{"formula": "amorphous Al2O3 surface bearing 7.2 OH groups per nm²", "case": "reaction MoCl5 → MoCl4* + Cl* at a full inhibitor layer of butylsilane (bound by SiH3(nBu) + H* → SiC4H11* + H2; 2.7 per nm²), less one molecule per cell,, 1.11 nm² cell", "xc": "rev-vdW-DF2//r²SCAN+rVV10", "remark": "not checked against measurements; in the adsorbed product the ligand only bridges to the surface; one patch of a glass that a learned potential made; the slab has a lower form", "reaction energy to the adsorbed products, relative to the separated reactants [eV]": -0.97}
{"formula": "beta-silicon nitride", "case": "Se substitutional on N (Se(N)), 2c (on the threefold axis) N site, charge +1, no free-carrier scattering, 1e20 defects/cm³", "xc": "r²SCAN + T-matrix and Boltzmann transport", "remark": "this method missed its lab check on dopants that give free carriers; this method makes the pure crystal's conductivity far too high", "mean rate of pure mass-difference scattering of phonons by defects at 2 THz [ns⁻¹]": 0.84, "mean rate of pure mass-difference scattering of phonons by defects at 3 THz [ns⁻¹]": 7.3, "mean rate of pure mass-difference scattering of phonons by defects at 4 THz [ns⁻¹]": 29, "mean rate of pure mass-difference scattering of phonons by defects at 6 THz [ns⁻¹]": 130, "mean rate of pure mass-difference scattering of phonons by defects at 8 THz [ns⁻¹]": 74, "mean rate of pure mass-difference scattering of phonons by defects at 12 THz [ns⁻¹]": 48}
{"formula": "orthorhombic SnPd2", "case": "r2SCAN structure, axes b < a < c", "xc": "HSE06 + Boltzmann transport with a constant mean free path", "remark": "the same calculation in r2SCAN missed its lab check", "apparent Hall density at T = 295 K based on the magnitude of the average R_H [×10²² cm⁻³]": 5.53, "295 K Hall mobility per nm of MFP [cm²/(V s)]": 0.787}
{"formula": "hydroxylated α-cristobalite SiO2(101) with 4.9 single silanols per nm²", "case": "reaction O-MoOCl3* + H2O → O-MoOCl2(OH)* + HCl (co-reactant's ligand exchange; following O-H* + MoOCl4 → O-MoOCl3* + HCl; the grafted Mo is bonded to one O of the surface), 1.63 nm² cell", "xc": "r²SCAN+rVV10", "remark": "not checked against measurements", "reactant adsorption energy (negative if bound) [eV]": -0.96, "reaction energy from separated reactants to separated products [eV]": 0.25, "E_rxn at the most stable site found (separated products vs. separated reactants) [eV]": -0.12, "product-complex energy relative to the separated reactants (products adsorbed, not yet desorbed) [eV]": -0.34, "product desorption energy [eV]": 0.59}
{"formula": "Zr at the Cu/SiO2 coincidence phase boundary, (111) plane of Cu against the O-terminated (0001) plane of α-quartz SiO2", "case": "one solute atom per 0.66 nm², matched at 4:1 surface cells, rotated by 0°, SiO2 strained by 2.8% and 2.8%", "xc": "DFT (r2SCAN)", "remark": "this method missed its lab check; an idealized interface, with no sites tried inside the SiO2; the fracture surfaces are metastable; the conductor would break within itself first; the bare oxygen-rich face may have a lower form", "free-surface minus interface segregation energy per solute atom (Rice-Wang, negative = embrittling), with the solute on the Cu fracture surface [eV]": 3.65, "segregation-induced change in ideal work of fracture per unit area, solute ending up on the Cu fracture surface [J/m²]": 0.88}
{"formula": "Ga-site Ge with added H close to the a-Al2O3/a-InGa3Zn2O8 interface", "case": "2.1 Å into the amorphous InGa3Zn2O8 from interface 1", "xc": "TASK", "remark": "one site in one model; shallow levels aren't counted; includes a wider rearrangement of the stack", "equilibrium charge state for E_F = E_VBM of a-InGa3Zn2O8 [e]": 2, "thermodynamically stable charge state for E_F at the a-InGa3Zn2O8 CBM [e]": 0.00}
{"formula": "reaction Ru(tmm)(CO)3* → Ru(CO)3* + tmm* on Ru(0001) precovered with 7.5 H per nm²", "case": "1.59 nm² cell, tmm: trimethylenemethane", "xc": "RPBE//rev-vdW-DF2", "remark": "DFT didn't follow the whole path; the clean surface's value is doubtful", "change in apparent activation energy relative to the clean surface, both measured from the gas phase [eV]": 0.27}
{"formula": "Pt2Si", "sg": "I4/mmm", "case": "(111) top surface, current in that plane and perpendicular to [1-10], single crystal with fully diffuse surfaces", "xc": "r²SCAN + a Boltzmann size-effect model", "remark": "not checked against measurements; its bulk resistivity comes from a calculation that missed its lab check", "resistivity at 295 K for a film thickness of 5 nm [μΩ·cm]": 10.1, "resistivity at 295 K for a film thickness of 10 nm [μΩ·cm]": 7.28, "resistivity at 295 K for a film thickness of 20 nm [μΩ·cm]": 5.62}
{"formula": "Y–O bond cleavage by H3PO4 in the yttrium silicate cluster model Y(OH)2(H2O)-OSi(OH)3 in aqueous solution", "case": "3 further explicit waters, etchant at 1 mol/L, a path on which the metal first binds the new group", "xc": "ωB97M-V/SMD//B3LYP-D4", "remark": "this method missed its lab check; the change with temperature is unreliable; rough, as its top isn't a saddle; the metal has fewer neighbors than in many solids, so may react far more easily than its film; the metal may hold too few waters; ωB97M-V's barriers on metals are below measured ones; forms with a further bridge, which can be much lower, were left out", "ΔG‡(80 °C, largest rise from reactants or any earlier minimum, incl. off-path) [kJ/mol]": 54.7, "per-bond log10 TST rate (rate in s⁻¹) for 1 M etchant at T = 80 °C": 4.8, "ΔG‡(160 °C, largest rise from reactants or any earlier minimum, incl. off-path) [kJ/mol]": 56.0, "per-bond log10 TST rate (rate in s⁻¹) for 1 M etchant at T = 160 °C": 6.2}
{"formula": "amorphous Ga-Zn oxide (Ga:Zn = 1:1)", "case": "O atom (neighbours Ga at 1.84 Å (which has 4 O), Zn at 1.86 Å (3 O), Zn at 1.87 Å (4 O); 2.8 Å from the defect) at interstitial H (charge 0; as H on metal; nearest metals Zn at 1.8 Å, Zn at 1.9 Å, Zn at 3.0 Å, Ga at 3.2 Å and Zn at 3.3 Å)", "xc": "LAK on r²SCAN geometries", "remark": "a learned potential made the glass; the structure isn't a minimum in HSE06; this form is never the stable one in HSE06", "s contribution to the local spin moment in the PAW sphere [electrons]": 0.002, "l = 1 projected spin population in the atom's PAW augmentation sphere [electrons]": 0.089}
{"formula": "bare TiN(100)", "case": "C atom (bonded to 3 H and Si; one of 3 alike) of intact adsorbed SiHMe3, coverage 0.86 per nm²", "xc": "RPBE ΔSCF on r²SCAN+rVV10 geometries", "remark": "not checked against measurements; the hole is probably overscreened in this small cell", "core-level C 1s binding-energy shift (relative to C bonded to 3 H and Si in gaseous SiHMe3, after adding the adsorbate-free surface's work function) [eV]": -1.67}
{"formula": "LuNi2Si2", "sg": "I4/mmm", "xc": "r²SCAN + Boltzmann transport", "remark": "this method missed its lab check", "phonon-limited electron mean free path at 295 K along the a axis, calculated as ρλ divided by the phonon-limited resistivity [nm]": 5.57, "phonon-limited electron mean free path at 295 K along the c axis, calculated as ρλ divided by the phonon-limited resistivity [nm]": 6.48, "current-weighted electron mean free path along the a axis at 295 K [nm]": 6.66, "λ_e along c (current-weighted, T = 295 K) [nm]": 7.41}
{"formula": "polar dissociation of an isolated RuH3 molecule by electron impact to isomerized RuH2⁺ and H⁻", "xc": "ωB97M-V//ωB97X-D3(BJ)", "remark": "not checked against measurements", "thermochemical threshold at 0 K [eV]": 9.06}
{"formula": "polar orthorhombic (Pca21) HfO2 with Ba on 3.12% of the cation sites and compensating vacancies on 1.56% of the O sites", "case": "(001) film at -3% biaxial strain, one quasi-random Hf31BaO63 cell", "xc": "r²SCAN+rVV10", "crystal density [g/cc]": 10.798, "effective polar vibrational mode frequency [1/cm]": 330}
{"formula": "tungsten disilicide", "sg": "I4/mmm, tetragonal", "case": "Mo(i) migration", "xc": "optB86b-vdW on r²SCAN geometries", "remark": "not checked against measurements", "migration barrier within the (001) plane [eV]": 1.37, "upper bound on the barrier to 3D long-range migration, E_m [eV]": 2.31}
{"formula": "splitting of chemisorbed CNH into adsorbed CN and a hydrogen adatom on Al-terminated RuAl(100)", "xc": "rev-vdW-DF2", "remark": "not checked against measurements", "ΔE_rxn (species adsorbed separately) [eV]": -0.17}